DFT results

Ru [P6_3/mmc], one-dimensional strain normal to (11-20), laterally clamped; r2SCAN meta-GGA; true tensile stress (at 1.2% tensile strain): 6.84 GPa; true tensile stress (at 3% tensile strain): 15.8 GPa; true tensile stress (at 6% tensile strain): 27.5 GPa; true tensile stress (at 9% tensile strain): 35.7 GPa
GaN [P6_3mc], B4 structure, tensile axis ∥ [2-1-13], uniaxial stress state; DFT (PBEsol); true tensile stress (at 1% tensile strain): 2.66 GPa; true tensile stress (at 2.5% tensile strain): 6.54 GPa; true tensile stress (at 5% tensile strain): 12.8 GPa; true tensile stress (at 7.5% tensile strain): 18.5 GPa; true tensile stress (at 10% tensile strain): 23.7 GPa; true tensile stress (at 12.5% tensile strain): 28.2 GPa
TaLiO3 [R3c], LiNbO3 structure, strained along the (0001) normal, in-plane lattice vectors fixed; r2SCAN meta-GGA (remark: past the first instability in r2SCAN); true tensile stress (at 18.8% tensile strain): 29.8 GPa; true tensile stress (at 19.1% tensile strain): 29.7 GPa; true tensile stress (at 19.5% tensile strain): 29.9 GPa; true tensile stress (at 21% tensile strain): 29.0 GPa
Si3N4 [P63/m], β-Si3N4-type structure, in tension along [0001], other stresses relaxed; RPBE; true tensile stress (at 15% tensile strain): 45.1 GPa; true tensile stress (at 17.5% tensile strain): 48.1 GPa; true tensile stress (at 20% tensile strain): 50.0 GPa; true tensile stress (at 22.5% tensile strain): 50.7 GPa; true tensile stress (at 25% tensile strain): 50.4 GPa
Si [Fd-3m], ordered alloy with In on 1 of 16 Si sites, neutral Si15In cell of symmetry F-43m, in tension along [111], other stresses relaxed; DFT (PBEsol); true tensile stress (at 1% tensile strain): 1.07 GPa; true tensile stress (at 2.5% tensile strain): 2.81 GPa; true tensile stress (at 5% tensile strain): 6.08 GPa; true tensile stress (at 7.5% tensile strain): 9.38 GPa; true tensile stress (at 10% tensile strain): 12.4 GPa; true tensile stress (at 12.5% tensile strain): 14.8 GPa
Mo [Im-3m], stretched along [211], otherwise unconstrained; DFT (PBEsol); true tensile stress (at 1% tensile strain): 3.01 GPa; true tensile stress (at 2.5% tensile strain): 7.14 GPa; true tensile stress (at 5% tensile strain): 13.1 GPa; true tensile stress (at 7.5% tensile strain): 17.9 GPa; true tensile stress (at 10% tensile strain): 21.8 GPa; true tensile stress (at 12.5% tensile strain): 24.3 GPa
AlN [P6_3mc], wurtzite phase, tensile loading in the [2-1-10] direction under 8 GPa constant confining pressure, remaining stresses relaxed, stress and strain measured from the hydrostatically compressed state; r2SCAN meta-GGA; true tensile stress (at 1% tensile strain): 3.52 GPa; true tensile stress (at 2.5% tensile strain): 8.41 GPa; true tensile stress (at 5% tensile strain): 15.8 GPa; true tensile stress (at 7.5% tensile strain): 22.0 GPa; true tensile stress (at 10% tensile strain): 27.4 GPa; true tensile stress (at 12.5% tensile strain): 31.5 GPa
SiO2 [P3_121], alpha-quartz form, loaded perpendicular to (10-10), transverse cell dimensions held constant; r2SCAN meta-GGA; true tensile stress (at 27% tensile strain): 43.3 GPa; true tensile stress (at 30% tensile strain): 47.4 GPa; true tensile stress (at 33% tensile strain): 51.0 GPa; true tensile stress (at 36% tensile strain): 53.9 GPa; true tensile stress (at 36.8% tensile strain): 54.2 GPa
Ta [Im-3m], under a constant hydrostatic pressure of 8 GPa, in tension along [100], other stresses relaxed, stress and strain counted from the hydrostatic state; r2SCAN meta-GGA; true tensile stress (at 1% tensile strain): 1.59 GPa; true tensile stress (at 2.5% tensile strain): 3.99 GPa; true tensile stress (at 5% tensile strain): 7.66 GPa; true tensile stress (at 7.5% tensile strain): 10.4 GPa; true tensile stress (at 10% tensile strain): 12.8 GPa; true tensile stress (at 12.5% tensile strain): 14.5 GPa
GaAs [F-43m], stretched along [221], otherwise unconstrained; DFT (PBEsol); true tensile stress (at 1% tensile strain): 1.19 GPa; true tensile stress (at 2.5% tensile strain): 2.89 GPa; true tensile stress (at 5% tensile strain): 5.48 GPa; true tensile stress (at 7.5% tensile strain): 7.69 GPa; true tensile stress (at 10% tensile strain): 9.54 GPa; true tensile stress (at 12.5% tensile strain): 11.0 GPa
AlAs [F-43m], stretched along [111], otherwise unconstrained; r2SCAN meta-GGA; true tensile stress (at 1% tensile strain): 1.39 GPa; true tensile stress (at 2.5% tensile strain): 3.42 GPa; true tensile stress (at 5% tensile strain): 6.63 GPa; true tensile stress (at 7.5% tensile strain): 9.51 GPa; true tensile stress (at 10% tensile strain): 11.9 GPa; true tensile stress (at 12.5% tensile strain): 13.8 GPa
TiN [Fm-3m], one-dimensional strain normal to (110), laterally clamped; RPBE (remark: past the first instability in r2SCAN); true tensile stress (at 27% tensile strain): 51.2 GPa; true tensile stress (at 30% tensile strain): 51.2 GPa; true tensile stress (at 33% tensile strain): 51.0 GPa; true tensile stress (at 36% tensile strain): 50.5 GPa; true tensile stress (at 39% tensile strain): 49.9 GPa
Al2Au [Fm-3m], C1 (fluorite) structure, fully relaxed tensile deformation in the [100] direction; DFT (PBEsol); true tensile stress (at 15% tensile strain): 10.1 GPa
Ir [Fm-3m], [111] tensile test at a constant confining pressure of 4 GPa, other stresses relaxed, stress and strain measured from the hydrostatically compressed state; DFT (PBEsol); true tensile stress (at 1% tensile strain): 6.91 GPa; true tensile stress (at 2.5% tensile strain): 16.3 GPa; true tensile stress (at 5% tensile strain): 29.6 GPa; true tensile stress (at 7.5% tensile strain): 40.2 GPa
Al [Fm-3m], stretched along [111], otherwise unconstrained; RPBE (remark: past the first instability in r2SCAN); true tensile stress (at 17.5% tensile strain): 9.04 GPa; true tensile stress (at 20% tensile strain): 9.53 GPa; true tensile stress (at 22.5% tensile strain): 9.87 GPa; true tensile stress (at 25% tensile strain): 10.1 GPa; true tensile stress (at 27.5% tensile strain): 10.2 GPa; true tensile stress (at 30% tensile strain): 10.2 GPa
AlNi [Pm-3m], [100] tensile test at a constant confining pressure of 8 GPa, other stresses relaxed, stress and strain measured from the hydrostatically compressed state; DFT (PBEsol) (remark: past the first instability in r2SCAN); true tensile stress (at 70% tensile strain): 49.3 GPa